r2SCAN+rVV10 gives a fcc Ni(100)/cubic LaRh2(100) stack a work of separation W_sep of 3.58 J m⁻², a shortest film–substrate distance of 2.45 Å and a contact potential difference of 1.16 eV.
r2SCAN+rVV10 gives a tetragonal CdZnTe2(100) [zincblende (110)]/cubic Cu3VS4(110) stack a work of separation W_sep of 0.672 J m⁻², a shortest film–substrate distance of 2.45 Å and an interfacial dipole shift of 0.318 eV.
r2SCAN+rVV10 with HSE06 band edges predicts that P63/mmc C(0001) on Fm-3m SnF3(100) (remark: this method failed a lab check: a barrier's change between two metals on one substrate) has a Φ_Bn of 0.404 eV and a Φ_Bp of 3.57 eV.
r2SCAN with HSE06 band edges predicts that PtSi3 on amorphous HfSiO4 (remark: a learned potential made the glass; doubtful) has a Φ_Bp of 4.53 eV.
r2SCAN+rVV10 with HSE06 band edges gives the Bi(0001)–TiO2-terminated cubic perovskite-type BaTiO3(001) interface a Φ_Bn of 0.367 eV.
r2SCAN+rVV10 gives a tetragonal ZrO2(100)/half-Heusler YNiSb(110) stack a work of separation W_sep of 1.89 J m⁻², a shortest film–substrate distance of 2.06 Å and an interfacial dipole shift of -1.40 eV.
r2SCAN+rVV10 with HSE06 band edges gives the chalcopyrite AgInTe2(110)/tetragonal InGaSb2(100) [zincblende (110)] heterointerface a ΔE_v (AgInTe2 relative to InGaSb2) of -0.547 eV and a ΔE_c (AgInTe2 relative to InGaSb2) of 0.137 eV.
r2SCAN+rVV10 gives a hexagonal Mg(0001)/rhombohedral NaInS2(10-14) stack (remark: this method failed a lab check: work of separation) a work of separation W_sep of 0.777 J m⁻².
r2SCAN with hybrid band edges predicts that amorphous Al0.6Hf0.4O1.7/GaN (remark: a learned potential made the glass) has a valence band offset (hole barrier) of 1.29 eV.
r2SCAN+rVV10 with HSE06 band edges gives monolayer ZrSe2 stacked on monolayer SnS2 a ΔE_c (ZrSe2 relative to SnS2) of -0.00255 eV.
r2SCAN+rVV10 with HSE06 band edges gives tetragonal Hf3Te2(001) on top of fergusonite PrNbO4(110) (remark: this method failed a lab check: a barrier's change between two metals on one substrate; 4f levels left out) a Φ_Bn of 3.34 eV and a Φ_Bp of 1.90 eV.
r2SCAN+rVV10 predicts that a cubic FeRh(110)/trigonal TiS2(0001) stack (remark: this method failed a lab check: work of separation) has a work of separation W_sep of 1.78 J m⁻².
r2SCAN+rVV10 predicts that a hexagonal TiB2(0001)/cubic GaP(110) stack has a shortest film–substrate distance of 2.41 Å and an interfacial dipole shift of 0.301 eV.
r2SCAN+rVV10 predicts that a bcc Mo(100)/monoclinic Al2O3(100) stack has a shortest film–substrate distance of 2.30 Å and an interfacial dipole shift of 0.833 eV.
r2SCAN meta-GGA predicts that a Mo3Si contact to InGaAs2(001) has a γ_int of 1.19 J m⁻².
r2SCAN+rVV10 gives zinc(II) oxalate (ZnC2O4) in No. 14 a calculated lowest direct bandgap of 3.71 eV.